Computed values

ordered Mg$_{0.5}$Cd$_{0.5}$Te (Pna2$_{1}$, no. 33); r2SCAN+rVV10; theoretical density: 4.79 g/cc; energy relative to competing phases: 4 meV/atom; E$_{coh}$ per atom: 2.81 eV atom⁻¹
Cu$_{2}$ZnSiSe$_{4}$ (P-42$_{1}$m, no. 113); r²SCAN; modulus of rigidity (G): 31 GPa; Young's modulus: 80 GPa
Sb$_{3}$AsS$_{4}$Br$_{3}$Cl (P1, no. 1), (001) surface plane; r2SCAN+rVV10; γ$_{surf}$: 0.24 J/m2
Sn$_{11}$Ge$_{12}$TeO$_{48}$ (Cmmm, no. 65); B3LYP; net magnetic moment μ: 0.00 μB/atom
Zr$_{3}$Cu$_{2}$P$_{4}$ (R-3m, no. 166); r²SCAN; theoretical density: 5.76 g/cc; energy relative to competing phases: 26 meV/atom; E$_{coh}$ per atom: 5.36 eV atom⁻¹; electronic DOS g(E$_{F}$): 0.31 per eV per atom
Ca$_{2}$Sc$_{8}$N$_{9}$ (R-3m, no. 166); r²SCAN; theoretical density: 3.85 g/cc; energy relative to competing phases: 41 meV/atom; E$_{coh}$ per atom: 6.11 eV atom⁻¹; electronic DOS g(E$_{F}$): 0.03 per eV per atom
InAlP2 (Pmc21), (110) surface; r2SCAN+rVV10; γ$_{surf}$: 0.87 J/m2
PdPtS2 (P42/m); r2SCAN+rVV10; average volume per atom: 17.1 Å^3/atom
CdInAsTe (Pmn21); r²SCAN; r2SCAN high-frequency relative permittivity: 10.42
Li$_{7}$CuCl$_{8}$ (Fm-3m, no. 225); r²SCAN; K$_{0}$: 38 GPa
Ti$_{3}$C (P-6m2, no. 187); PBEsol; average volume per atom: 13.9 Å^3/atom
BaPb$_{26}$Se$_{27}$ (Fm-3m, no. 225), (100) surface plane; r²SCAN; ionization energy: 4.74 eV
B1 ZnO; r²SCAN; formation energy from the elements: -1.53 eV atom⁻¹; vs observed: ZnO (P63mc): formation enthalpy -348.28 kJ/mol, or -1.8048 eV/atom (298.15 K)
ordered Rb$_{1.5}$K$_{0.5}$PdTeO$_{5}$ (Pmmn, no. 59), face: (2 1 1); r²SCAN (remark: with most of the surface rearranged); Wulff area ratio A$_{hkl}$/A$_{total}$ for the dominant form: 42 %; flatness of the crystal's equilibrium form: 1.44; elongation of the equilibrium crystal shape: 2.19; energy of formation for a particle 5 nanometres in size: -1.242 eV atom⁻¹
CaBiZnO2(PO4) (Pnma); r²SCAN; theoretical density: 5.49 g/cc; E$_{coh}$ per atom: 4.94 eV atom⁻¹
Ga2Si5O13 (C2/c); HSE06; calculated E$_{g}$^dir: 6.74 eV
La$_{3}$SiN (Pm-3m, no. 221), (221) surface plane; r²SCAN; γ$_{surf}$: 0.86 J/m2
GeSb (R3m, no. 160); r²SCAN; theoretical density: 5.87 g/cc; energy relative to competing phases: 125 meV/atom; E$_{coh}$ per atom: 3.09 eV atom⁻¹; electronic DOS g(E$_{F}$): 0.28 per eV per atom
K$_{2}$Ra$_{2}$BaO$_{4}$ (Cm, no. 8); r²SCAN; theoretical density: 5.52 g/cc; energy relative to competing phases: 34 meV/atom; E$_{coh}$ per atom: 4.09 eV atom⁻¹
RhGeP (P2$_{1}$/c, no. 14); r²SCAN; formation energy from the elements: -0.51 eV atom⁻¹
Hg$_{3}$(HF)$_{2}$(OH)$_{3}$F$_{3}$ (P2$_{1}$, no. 4); HSE06; calculated band gap: 3.28 eV
La$_{3}$Mg$_{3}$Ni$_{2}$Cu (P-62m, no. 189); r²SCAN; calculated band gap: 0.00 eV
Fe$_{6}$CoAu$_{2}$ (Immm, no. 71), (110) surface plane; r²SCAN; meta-GGA (r2SCAN) adsorption energy for *F: -1.08 eV
AlSbO$_{4}$ (Pna2$_{1}$, no. 33); G0W0@r2SCAN, before the exciton; calculated G0W0 band gap without excitonic effects: 4.83 eV